Crystal	Space group	Case	Functional	Remark	E_surf [J m-2]
Cu2CdSiS3Se	Cm	(010) surface, 15.5 Å film	DFT-PBEsol	-	0.59
In4GaAs5(100) surface	I-4m2, no. 119	slab thickness = 8.5 Å	DFT-r2SCAN	-	0.58
ScNiCu(110) surface	I4mm, no. 107	slab thickness = 9.0 Å	DFT-HSE06	doubtful: it includes the strain energy of another functional's geometry	1.29
BaAgF6	C2/m	(010) surface, 11.5 Å film	DFT-PBEsol	-	0.16
RhBi4(110) surface	P4/nbm, no. 125	slab thickness = 19.9 Å	HSE12s	doubtful: it includes the strain energy of another functional's geometry	0.45
PtAg3	R-3m	(11-20) surface, 4.2 Å film	DFT-PBEsol	-	1.53
HfPt2(110) surface	I4/mmm, no. 139	slab thickness = 12.1 Å	DFT-r2SCAN	-	1.52
ScRh2Si2(100) surface	I4/mmm, no. 139	slab thickness = 3.9 Å	PET-OMAD-S (machine-learned potential)	-	1.99
Cu3Sn	Pm-3m	(111) surface, 6.6 Å film	DFT-r2SCAN	-	0.81
ZrNbSb(100) surface	Pnma, no. 62	slab thickness = 14.7 Å	DFT-HSE06	doubtful: it includes the strain energy of another functional's geometry	2.30
Mn5Fe2Ni3(110) surface	P4/mmm, no. 123	slab thickness = 8.1 Å	DFT-PBEsol	doubtful	2.26
VPd2Au2(110) surface	I4/mmm, no. 139	slab thickness = 7.8 Å	DFT-PBEsol	-	1.71
HfTa5Mo4(110) surface	P4/mmm, no. 123	slab thickness = 6.8 Å	SevenNet-l3i5 (machine-learned potential)	-	2.11
Li2ZrO3(100) surface	Cmmm, no. 65	slab thickness = 4.2 Å	DFT-r2SCAN	-	0.82
Cd2HgSeTe2(010) surface	Cm, no. 8	slab thickness = 6.8 Å	DFT-HSE06	-	0.23
Au3Sb2(11-20) surface	R-3m, no. 166	slab thickness = 5.9 Å	DFT-HSE06	doubtful: it includes the strain energy of another functional's geometry	0.59